Calculated properties

formula; case; theory; remark; result
the reaction Zr(CH3)2(Cp)* → Zr(CH3)2* + (Cp)* on Al-terminated D023-ZrAl3(110); -; RPBE//rev-vdW-DF2; this method puts whole depositions too far uphill; ΔE of reaction with adsorbates at infinite separation 0.52 eV
a-SiO₂ carrying 2.1 trimethylsilyloxy groups and 2.1 OH per square nanometre; Cl atom (bonded to Si of the surface) of reacted BCl3 (split into CH3BCl2 (with CH3 from the slab, with no bond to the surface) and Cl (on Si)), coverage 0.69 per nm²; HSE06 ΔSCF on r2SCAN+rVV10 geometries; "not checked against measurements; one small patch, and a learned potential made the glass; the surface is metastable, as it has a lower form; other products may be lower"; chemical shift ΔE_b of the chlorine 2p3/2 binding energy relative to chlorine bonded to boron in BCl₃ vapour -2.34 eV
unsupported MgO(100) film (NaCl structure, Fm-3m, 7 cation layers); 3×3 cell, bare, doped with 1 Be for Mg per 79 Å² cell, dopants in the second cation layer; r2SCAN+rVV10; not checked against measurements; "solution energy (taking up wurtzite BeO and giving off rock-salt MgO) 1.677 eV per Be; change in vacuum-level offset upon doping (face nearer the dopants minus far face) -0.32 eV"
supported Au_4 cluster on Mo(110) with a half-monolayer (2×1) adlayer of O in 3-fold hollows; unreacted with the surface; r2SCAN+rVV10; "this method missed its lab check; a larger cell may hold a lower, longer shape"; energy of the heaped or upright form relative to the flat-lying form -1.07 eV